First-principles data

DFT-LDA predicts that rhombohedral gallium phosphide GaP [R-3m] (under 12 GPa pressure) has an electron effective mass of 0.26 mₑ. In the lab, GaP (zincblende, F-43m) at ambient pressure shows an electron mass of 0.35 m_e (X minimum).
DFT (PBEsol) predicts that monoclinic hafnium vanadium oxide HfVO4 [P21/c] (+1.6% [010] uniaxial strain, lateral dimensions fixed) has a net magnetization of 0.2 μ_B/atom.